formula; space group; expt.; functional; E_form [eV/atom]
ordered Ba0.75Ca0.25I2; Cm; -; r²SCAN+rVV10; -2.0
FrP7; Pbcm; -; r²SCAN+rVV10; -0.2
BaMg11Au; C2/m; -; DFT (r2SCAN); -0.2
Ca2NiZn2; Ibam; -; DFT (r2SCAN); -0.2
Rb3ScNp2O9; P-3m1; -; DFT (r2SCAN); -2.9
Mg4AgGa; C2/m; -; DFT (r2SCAN); -0.1
Cs2RbBi2; C2/c; -; r²SCAN+rVV10; -0.5
PuOF2; C2/c; -; DFT (r2SCAN); -3.7
Li5IrO5; C2/m; -; DFT (r2SCAN); -1.7
BaPd2PtGa4; R-3m; -; DFT (r2SCAN); -0.6
Na2ZnV2O7; P-421m; -; DFT (r2SCAN); -2.3
RbZn2P3O10; C2/c; -; DFT (r2SCAN); -2.3
LaIrGa; P-62m; -; DFT (r2SCAN); -0.8
PuOCl; P4/nmm; formation enthalpy -222.7 kcal/mol (298 K); r²SCAN+U; -3.2
C12H12CoO6; P21/c; -; r²SCAN+rVV10; -0.5
CsTmCoS3; Cmcm; -; r²SCAN+rVV10; -1.6
MgTi5Co4; P4/mmm; -; DFT (r2SCAN); -0.3
Ca2Rh5InGe2; P4/mbm; -; DFT (r2SCAN); -0.7
RbMg2TlBi2; P4mm; -; r²SCAN+rVV10; -0.4
Fr2AgInCl6; Fm-3m; -; r²SCAN+rVV10; -1.7
ThHSI; R3m; -; r²SCAN+rVV10; -1.5
CrPd12Au3; P4/mmm; -; DFT (r2SCAN); -0.1
NbPd6Au; P4/mmm; -; DFT (r2SCAN); -0.3
PtCuAuZn; Pmmm; -; DFT (r2SCAN); -0.3